compound & symmetry & system & method & remark & result \\
\hline
CsK3S2 & #115 & - & DFT-PBEsol & - & harmonic average of the effective mass of holes over crystal directions 2.043 m_e; modulus of rigidity (Hill average) 7.22 GPa; polycrystalline Young's modulus (Hill) 19.22 GPa; elastic stiffness c11 29.16 GPa; elastic stiffness c12 15.99 GPa \\
GaAl5P5Sb & #156 & - & GFN1-xTB (tight binding) & - & mean atomic volume 22.2 A^3/atom \\
Mn2CrTe6 & C2/m & - & DFT (LDA) & - & mean density of states in a window of roughly ±0.2 eV centred on E_F 0.458 states/eV per atom; degree of spin polarisation around E_F 24.09 %; largest local spin magnetic moment μ_spin 3.042 Bohr magnetons \\
InB2N3 & #176 & 1 GPa & DFT-HSE06 & - & calculated bandgap 2.97 eV \\
Ti2Ag3 & #129 & - & DFT (LDA) & doubtful: it includes the strain energy of another functional's geometry & formation energy per atom -0.01 eV per atom \\
Au3Ni5 & #119 & ferromagnetic configuration & DFT-r2SCAN & - & mean density of states in a window of roughly ±0.4 eV centred on E_F 1.124 states/eV per atom; degree of spin polarisation around E_F -71.02 %; largest local spin magnetic moment μ_spin 0.709 Bohr magnetons \\
AlCoF6 & #148 & - & DFT-r2SCAN & doubtful: the average over energy may be far from the value at the Fermi level itself, and can even change the other way & mean density of states in a window of roughly ±0.2 eV centred on E_F 0.643 states/eV per atom \\
C5H5NO3S & #14 & 4 GPa & DFT (LDA) & - & calculated E_g^dir 2.730 eV \\
NbCr5 & #65 & - & DFT-r2SCAN & doubtful: a missing or small moment may come from starting with too little spin, or none & formation energy per atom 0.32 eV per atom \\
AuCoS2 & #194 & - & DFT-r2SCAN & doubtful & harmonic average of the effective mass of holes over crystal directions 0.840 m_e \\
dihafnium nitride & #136 & - & N12-SX & - & mean density of states in a window of roughly ±0.2 eV centred on E_F 0.324 states/eV per atom \\
Sr2MgI6 & C2/m & - & rev-vdW-DF2 & - & bulk elastic modulus 13 GPa \\